DFT results

We ran r2SCAN+SOC on Cu2ZnGeTe3S (Cm) (remark: doubtful: it includes the strain energy of another functional's geometry) and found that its mixing energy relative to Cu2ZnGeTe4 and Cu2ZnGeS4 in the I-42m structure is 28.19 meV/atom.